{"formula": "SiH3 adsorbed on Rh(211) precovered with 1.7 hfac per nm²", "case": "1.78 nm² cell, hfac: hexafluoroacetylacetonate", "xc": "rev-vdW-DF2", "remark": "an adsorbed state may be short-lived; the layer has a lower arrangement that the search missed; the search may have missed a lower arrangement of the layer", "minimum bond length from adsorbed-species silicon to surface rhodium [Å]": 2.30, "minimum bond length from adsorbed-species hydrogen to surface rhodium [Å]": 1.65, "r_max(Si–H), adsorbate-internal bonds [Å]": 1.86}